Computed values

At the r2SCAN level, an O atom (bonded to 1 In, 1 Ga and 1 Zn; 2.68 Å from the defect) at an O vacancy holding two H (charge 0; as two H on metals; the missing O was bonded to 2 Ga and 2 Zn; nearest metals Ga at 1.8 Å, Zn at 2.1 Å, Ga at 2.7 Å, Zn at 2.7 Å and Zn at 3.6 Å) in underdense amorphous InGaZnO4 of density 5.24 g/cm³ (remark: not checked against measurements; a learned potential made the glass; includes a lasting rearrangement of the glass; with the core hole its sign may differ) shows an O 1s binding energy shift in the initial-state approximation, relative to the O mean in the pristine film of 0.21 eV and an O 1s binding energy shift in the initial-state approximation, relative to the same atom without the defect of 0.13 eV.